Calculated properties

Compound	Case	Method	DOS within ~0.4 eV of EF [states/eV per atom]
L12 Pt3Ti	rhenium-on-platinum substitution, 1 in 24	PBEsol	0.500